transition-state theory on HSE06-D3(BJ)//r2SCAN+rVV10 gives tricarbonyl(1,3-cyclohexadiene)ruthenium adsorbed on a full inhibitor layer of butylphosphonic acid (bound by BuPO3H2 + OH* → PC4H10O3* + H2O; 0.7 per nm²) on methylated a-SiO2 (SiOCH model) with 2.8 Si-CH3 and 1.4 OH per nm² (in-plane cell area 1.45 nm²) (remark: not checked against measurements; one patch of a glass that a learned potential made; the slab may have a lower form; with estimated vibrations) an activation energy for molecular desorption from the Arrhenius equation at 250 °C of 0.63 eV, a base-10 logarithm of the rate constant for desorption of the intact molecule in s⁻¹ at 150 °C of 10.5, a base-10 logarithm of the rate constant for desorption of the intact molecule in s⁻¹ at 250 °C of 12.0 and a base-10 logarithm of the rate constant for desorption of the intact molecule in s⁻¹ at 350 °C of 12.9.

transition-state theory on rev-vdW-DF2//r2SCAN+rVV10 gives bis(ethylcyclopentadienyl)ruthenium adsorbed on a full inhibitor layer of pyridine (bound by pyridine → pyridine*; 2.5 per nm²), less one molecule per cell, on bare Ru(0001) (1.57 nm² cell) (remark: not checked against measurements; with estimated vibrations) an activation energy for molecular desorption from the Arrhenius equation at 250 °C of 0.94 eV, a base-10 logarithm of the rate constant for desorption of the intact molecule in s⁻¹ at 150 °C of 7.0, a base-10 logarithm of the rate constant for desorption of the intact molecule in s⁻¹ at 250 °C of 9.2 and a base-10 logarithm of the rate constant for desorption of the intact molecule in s⁻¹ at 350 °C of 10.6.

transition-state theory on ωB97M-V//r2SCAN+rVV10 gives Mo(C6H6)2 adsorbed on β-Si3N4(0001) with 6.0 × 10¹⁴ cm⁻² OH and 6.0 × 10¹⁴ cm⁻² NH (in-plane cell area 1.50 nm²) (remark: not checked against measurements; a structure isn't fully relaxed; the slab has a lower form) an activation energy for molecular desorption from the Arrhenius equation at 250 °C of 0.66 eV, a base-10 logarithm of the rate constant for desorption of the intact molecule in s⁻¹ at 150 °C of 8.7, a base-10 logarithm of the rate constant for desorption of the intact molecule in s⁻¹ at 250 °C of 10.2, a base-10 logarithm of the rate constant for desorption of the intact molecule in s⁻¹ at 350 °C of 11.2 and a base-10 logarithm of the rate constant for desorption of the intact molecule in s⁻¹ at 450 °C of 11.9.

transition-state theory on r2SCAN+rVV10 predicts that bis(cyclopentadienyl)dihydridomolybdenum adsorbed on bare W(110) (1.13 nm² cell) (remark: the adsorbed molecule has a nearly broken bond) has an activation energy for molecular desorption from the Arrhenius equation at 250 °C of 5.53 eV, a log10(A_des / s⁻¹) for molecular desorption at 250 °C of 18.5, a base-10 logarithm of the rate constant for desorption of the intact molecule in s⁻¹ at 150 °C of -47.4, a base-10 logarithm of the rate constant for desorption of the intact molecule in s⁻¹ at 250 °C of -34.8, a base-10 logarithm of the rate constant for desorption of the intact molecule in s⁻¹ at 350 °C of -26.3 and a base-10 logarithm of the rate constant for desorption of the intact molecule in s⁻¹ at 450 °C of -20.1.

transition-state theory on HSE06-D3(BJ)//r2SCAN+rVV10 predicts that MoOF4 adsorbed on a full inhibitor layer of acetic acid (bound by AcOH + OH* → C2H3O2* + H2O; 5.4 per nm²), less one molecule per cell, on amorphous Al2O3 with 7.2 OH per nm² (1.11 nm² cell) (remark: not checked against measurements; a better pose may have been missed; one patch of a glass that a learned potential made; the reference layer relaxed to a lower form; the slab has a lower form; with estimated vibrations) has an activation energy for molecular desorption from the Arrhenius equation at 400 °C of 1.01 eV, a base-10 logarithm of the rate constant for desorption of the intact molecule in s⁻¹ at 250 °C of 8.3, a base-10 logarithm of the rate constant for desorption of the intact molecule in s⁻¹ at 400 °C of 10.5 and a base-10 logarithm of the rate constant for desorption of the intact molecule in s⁻¹ at 550 °C of 11.8.